Calculated properties

DFT-LDA gives polar orthorhombic (Pca21) ZrO2 with Gd on 12.5% of the cation sites and Ta on 12.5% of the cation sites (stress-free, one quasi-random Zr24Gd4Ta4O64 cell, single domain, axis 1 the long one and 3 along the polarization as counted from fluorite) (remark: not checked against measurements) a piezoelectric stress coefficient e33 of -2.09 C/m2, a piezoelectric stress coefficient e31 of -1.43 C/m2, a piezoelectric stress coefficient e32 of -1.72 C/m2, a piezoelectric stress coefficient e15 of -0.18 C/m2 and a piezoelectric stress coefficient e24 of 0.85 C/m2.
r²SCAN + T-matrix and Boltzmann transport gives a Bi dopant on a P site in indium phosphide (InP) (neutral charge state, defect density 1×10²⁰ cm⁻³) (remark: this method missed its lab check) a 200 K lattice thermal conductivity of 29.6 W m⁻¹ K⁻¹, a 400 K lattice thermal conductivity of 17.4 W m⁻¹ K⁻¹ and a 600 K lattice thermal conductivity of 12.2 W m⁻¹ K⁻¹.